r2SCAN run on AlCu2La2 (space group Immm) finished: modulus of elasticity in shear = 16 GPa, Young's modulus (Y) = 44 GPa
HSEsol run on Tl2SeBr4Cl2 (space group I4/mmm) finished: high-frequency dielectric constant ε∞ = 5.11, lowest zone-centre optical mode frequency = -26 1/cm, ω_max(Γ) with LO–TO splitting = 309 1/cm
r2SCAN run on La4HgTe3 (space group Cmmm) finished: electron–phonon coupling constant times mean square phonon energy in r2SCAN = 22 meV², logarithmic average phonon frequency ω_log in r2SCAN = 8.7 meV
r2SCAN run on SnCu2Th2(041) surface (space group Cmmm) finished: workfunction = 3.36 eV